{"formula": "rhombohedral PtNi2Si3", "sg": "#160", "case": "neutral Pt monovacancy (V_Pt), cell size N_atoms = 24", "xc": "DFT (r2SCAN)", "average outward breathing displacement of the defect's nearest neighbours [Å]": -0.045, "max. displacement of host atoms [Å]": 0.136}
{"formula": "tetragonal MgCd2HgSe4", "sg": "#121", "xc": "SevenNet-l3i5 (machine-learned potential)", "formation energy [eV per atom]": -0.67}
{"formula": "rhombohedral TiCo2Al2", "sg": "#160", "case": "(11-20) surface plane, 6.9 Å thick", "xc": "DFT (r2SCAN)", "remark": "doubtful", "work function Φ [eV]": 3.81}
{"formula": "tetragonal BaSr2CaSb2O", "sg": "#107", "xc": "DFT (r2SCAN)", "average electron effective mass [m₀]": 0.24}